formula, space group, case, theory, volume per atom [Å³ per atom]
H2As2ZrO6, P-3m1, -, rVV10, 13.8
Cd₂ZnSeTe₂, I-4m2, -, PET-OMat-S+D3(BJ) (machine-learned potential), 30.5
Ta₂NbAsP₂, Amm2, -2% strain applied along the [001] axis, rev-vdW-DF2, 16.3
ordered Cd₀.₂₅Hg₀.₂₅Zn₀.₅Se, R3m, -, PBEsol, 25.3